Simulation summary

formula; space group; method; result
LaNi2O4; #15; r2SCAN+U; "number of electrons in occupied 5d states per La atom 1.1; barycentre of the filled part of the La 5d band referenced to the valence band edge E_v -3.33 eV; number of electrons in occupied 4f states per La atom 0.2; barycentre of the filled part of the La 4f band referenced to the valence band edge E_v -2.33 eV; number of electrons in occupied 3d states per Ni atom 8.1; barycentre of the filled part of the Ni 3d band referenced to the valence band edge E_v -3.61 eV"
BaCa2Mg2Sn2; #166; r2SCAN; "number of electrons in occupied 5p states per Ba atom 6.0; mean energy of the filled barium 5p states measured from the Fermi level -14.51 eV; number of electrons in occupied 5s states per Sn atom 1.7; mean energy of the filled tin 5s states measured from the Fermi level -7.66 eV; number of electrons in occupied 5p states per Sn atom 4.4; mean energy of the filled tin 5p states measured from the Fermi level -2.20 eV"
Na3ZrF7; #8; r2SCAN; "number of electrons in occupied 4d states per Zr atom 1.5; barycentre of the filled part of the Zr 4d band referenced to the valence band edge E_v -2.70 eV; number of electrons in occupied 2p states per F atom 5.7; barycentre of the filled part of the F 2p band referenced to the valence band edge E_v -1.48 eV"
Co4PdGa5; P4/mmm; r2SCAN; "number of electrons in occupied 3d states per Co atom 8.0; mean energy of the filled cobalt 3d states measured from the Fermi level -1.85 eV; number of electrons in occupied 4d states per Pd atom 9.3; mean energy of the filled palladium 4d states measured from the Fermi level -3.88 eV; number of electrons in occupied 4s states per Ga atom 1.0; mean energy of the filled gallium 4s states measured from the Fermi level -7.84 eV"
Pr5Co2B6; R-3m; r2SCAN; "number of electrons in occupied 5d states per Pr atom 2.3; mean energy of the filled praseodymium 5d states measured from the Fermi level -1.75 eV; number of electrons in occupied 3d states per Co atom 7.8; mean energy of the filled cobalt 3d states measured from the Fermi level -1.99 eV; number of electrons in occupied 2p states per B atom 2.4; mean energy of the filled boron 2p states measured from the Fermi level -4.46 eV"
HoMn6Ge6; #191; r2SCAN; "number of electrons in occupied 4p states per Ge atom 2.9; mean energy of the filled germanium 4p states measured from the Fermi level -3.54 eV"
LiMnAlH6; P21/c; r2SCAN; "number of electrons in occupied 3d states per Mn atom 6.1; barycentre of the filled part of the Mn 3d band referenced to the valence band edge E_v -1.58 eV; number of electrons in occupied 3p states per Al atom 1.9; barycentre of the filled part of the Al 3p band referenced to the valence band edge E_v -5.14 eV; number of electrons in occupied 1s states per H atom 1.2; barycentre of the filled part of the H 1s band referenced to the valence band edge E_v -4.74 eV"
BaHgS2; #26; r2SCAN+rVV10; "number of electrons in occupied 5p states per Ba atom 6.0; barycentre of the filled part of the Ba 5p band referenced to the valence band edge E_v -11.98 eV; number of electrons in occupied 5d states per Hg atom 9.9; barycentre of the filled part of the Hg 5d band referenced to the valence band edge E_v -6.43 eV; number of electrons in occupied 3p states per S atom 5.2; barycentre of the filled part of the S 3p band referenced to the valence band edge E_v -1.71 eV"